Computed values

Within RPBE//rev-vdW-DF2, CH3C(C)O adsorbed on Ru(10-15) (remark: the same calculation in rev-vdW-DF2 missed its lab check) is found to have a formation energy referenced to gas-phase CH4, H2O and H2 of 3.15 eV.

MoO(OH)Br2 adsorbed on Si-terminated Mo3Si(110) was studied in optB88-vdW//rev-vdW-DF2 (remark: the same calculation in rev-vdW-DF2 missed its lab check), where its E_form using solid Mo and HBr, H2O and H2 gases as references equals -4.29 eV.